Mg2Cr2O7 [C2/m]
functional: PET-OMat-S (machine-learned potential)
remark: without LO-TO splitting
highest Γ-point phonon frequency: 786 cm^-1